First-principles data

Calculations on La2MgAl3 [P63/mmc] with r²SCAN yield an ε2^inter(3 eV) of 13 and an ε2^inter(5 eV) of 7.1. With r²SCAN, we obtain for Ti2NbGe [P4/mmm] an ε2^inter(0.5 eV) of 53, an ε2^inter(0.75 eV) of 52, an ε2^inter(1 eV) of 36, an ε2^inter(1.25 eV) of 30, an ε2^inter(1.5 eV) of 27 and an ε2^inter(2 eV) of 26. Calculations on NpO₆PtRb₂ [#139] with r²SCAN yield an ε2^inter(0.5 eV) of 5.9, an ε2^inter(0.75 eV) of 8.7, an ε2^inter(1 eV) of 5.9, an ε2^inter(1.25 eV) of 1.9, an ε2^inter(1.5 eV) of 3.0 and an ε2^inter(2 eV) of 6.8. With r²SCAN, we obtain for Ca5MgZn6 [Immm] an ε2^inter(0.5 eV) of 91, an ε2^inter(0.75 eV) of 32, an ε2^inter(1 eV) of 17, an ε2^inter(1.25 eV) of 11, an ε2^inter(1.5 eV) of 8.3 and an ε2^inter(2 eV) of 9.3. Calculations on La2Pt6ZnP [Pmmn] with r²SCAN yield an ε2^inter(3 eV) of 11 and an ε2^inter(5 eV) of 7.7. With r²SCAN, we obtain for Sr3Ru2Sn7 [Cmmm] an ε2^inter(3 eV) of 12 and an ε2^inter(5 eV) of 6.9. Calculations on ErP₂Ru₂ [#139] with r²SCAN yield an ε2^inter(3 eV) of 13 and an ε2^inter(5 eV) of 11. With r²SCAN, we obtain for InN₂SiTi₄ [#187] an ε2^inter(0.5 eV) of 68, an ε2^inter(0.75 eV) of 51, an ε2^inter(1 eV) of 34, an ε2^inter(1.25 eV) of 25, an ε2^inter(1.5 eV) of 21 and an ε2^inter(2 eV) of 22.